formula; space group; method; result
ScHfPd3 intermetallic; C2/m; r2SCAN; "electron occupation of the 3d subshell per scandium atom 1.7; DOS-weighted average of E − EF over occupied Sc 3d states -2.37 eV; electron occupation of the 5d subshell per hafnium atom 2.9; DOS-weighted average of E − EF over occupied Hf 5d states -2.95 eV; electron occupation of the 4d subshell per palladium atom 9.2; DOS-weighted average of E − EF over occupied Pd 4d states -3.57 eV"
half-Heusler ScNiBi; -; r2SCAN; "electron occupation of the 6p subshell per bismuth atom 3.9; DOS-weighted average of E − E_VBM over occupied Bi 6p states -3.57 eV"
Y2IrSn6 intermetallic; Cmmm; r2SCAN; "electron occupation of the 5p subshell per tin atom 2.6; DOS-weighted average of E − EF over occupied Sn 5p states -2.95 eV"
lanthanum gallium antimonide La2GaSb; Cmcm; r²SCAN+rVV10; "electron occupation of the 5d subshell per lanthanum atom 2.0; electron occupation of the 4f subshell per lanthanum atom 0.1; DOS-weighted average of E − EF over occupied La 4f states -1.29 eV; electron occupation of the 4s subshell per gallium atom 1.2; DOS-weighted average of E − EF over occupied Ga 4s states -5.58 eV; electron occupation of the 4p subshell per gallium atom 2.2"
Cu15Al4Sn; P4/mmm; r2SCAN; "electron occupation of the 5p subshell per tin atom 3.3; DOS-weighted average of E − EF over occupied Sn 5p states -4.25 eV"
platinum rhodium telluride Pt3RhTe8; C2/m; r²SCAN+rVV10; "electron occupation of the 5d subshell per platinum atom 8.8; DOS-weighted average of E − EF over occupied Pt 5d states -4.25 eV; electron occupation of the 4d subshell per rhodium atom 8.3; DOS-weighted average of E − EF over occupied Rh 4d states -2.91 eV; electron occupation of the 5s subshell per tellurium atom 1.9; DOS-weighted average of E − EF over occupied Te 5s states -11.89 eV"
thallium mercury plutonium bromide TlHgPuBr6; P-31c; r²SCAN+U; "electron occupation of the 5f subshell per plutonium atom 5.2; DOS-weighted average of E − E_VBM over occupied Pu 5f states -0.57 eV; electron occupation of the 4p subshell per bromine atom 5.4; DOS-weighted average of E − E_VBM over occupied Br 4p states -1.91 eV"
Dy3 O3 Sb1; C2/m; r2SCAN; "electron occupation of the 5d subshell per dysprosium atom 1.5; DOS-weighted average of E − E_VBM over occupied Dy 5d states -5.14 eV; electron occupation of the 5s subshell per antimony atom 1.5; DOS-weighted average of E − E_VBM over occupied Sb 5s states -9.53 eV; electron occupation of the 5p subshell per antimony atom 4.0; DOS-weighted average of E − E_VBM over occupied Sb 5p states -2.48 eV"
ZrMnRh4Zn2 intermetallic; P4/mmm; r2SCAN; "electron occupation of the 3d subshell per zinc atom 10; DOS-weighted average of E − EF over occupied Zn 3d states -6.89 eV"
cesium uranium plutonium selenide Cs3UPu2Se6; C2/m; r²SCAN+rVV10; "electron occupation of the 5p subshell per cesium atom 6.0; DOS-weighted average of E − E_VBM over occupied Cs 5p states -9.84 eV; electron occupation of the 6d subshell per uranium atom 2.0; electron occupation of the 5f subshell per uranium atom 3.1; DOS-weighted average of E − E_VBM over occupied U 5f states -0.33 eV; electron occupation of the 6d subshell per plutonium atom 1.9"
VWMo6 intermetallic; Cmmm; r2SCAN; "electron occupation of the 3d subshell per vanadium atom 3.8; DOS-weighted average of E − EF over occupied V 3d states -1.95 eV; electron occupation of the 5d subshell per tungsten atom 4.8; DOS-weighted average of E − EF over occupied W 5d states -2.97 eV; electron occupation of the 4d subshell per molybdenum atom 5.2; DOS-weighted average of E − EF over occupied Mo 4d states -2.85 eV"
Cs2MgI2Br2; I4/mmm; r²SCAN+rVV10; "electron occupation of the 5p subshell per cesium atom 6.0; DOS-weighted average of E − E_VBM over occupied Cs 5p states -7.39 eV; electron occupation of the 5p subshell per iodine atom 5.7; DOS-weighted average of E − E_VBM over occupied I 5p states -1.34 eV; electron occupation of the 4p subshell per bromine atom 5.8; DOS-weighted average of E − E_VBM over occupied Br 4p states -1.48 eV"
sodium thallium uranium bromide NaTlUBr6; P-31c; r²SCAN+U; "electron occupation of the 6s subshell per thallium atom 2.0; DOS-weighted average of E − E_VBM over occupied Tl 6s states -3.68 eV; electron occupation of the 6p subshell per thallium atom 0.7; electron occupation of the 6d subshell per uranium atom 2.2; electron occupation of the 5f subshell per uranium atom 2.8; DOS-weighted average of E − E_VBM over occupied U 5f states -0.83 eV"
Co5Ga3; Cmmm; r2SCAN; "electron occupation of the 3d subshell per cobalt atom 7.9; DOS-weighted average of E − EF over occupied Co 3d states -2.25 eV; electron occupation of the 4s subshell per gallium atom 1.1; DOS-weighted average of E − EF over occupied Ga 4s states -7.68 eV; electron occupation of the 4p subshell per gallium atom 2.5; DOS-weighted average of E − EF over occupied Ga 4p states -4.40 eV"
V4NiGa intermetallic; Cmmm; r2SCAN; "electron occupation of the 3d subshell per vanadium atom 4.0; DOS-weighted average of E − EF over occupied V 3d states -1.62 eV; electron occupation of the 3d subshell per nickel atom 8.8; DOS-weighted average of E − EF over occupied Ni 3d states -2.28 eV; electron occupation of the 4s subshell per gallium atom 1.2; DOS-weighted average of E − EF over occupied Ga 4s states -7.31 eV"
Zn8As5P; F-43m; r2SCAN; "electron occupation of the 3d subshell per zinc atom 10; DOS-weighted average of E − EF over occupied Zn 3d states -7.21 eV; electron occupation of the 4s subshell per arsenic atom 1.8; DOS-weighted average of E − EF over occupied As 4s states -10.91 eV; electron occupation of the 4p subshell per arsenic atom 4.5; DOS-weighted average of E − EF over occupied As 4p states -2.79 eV"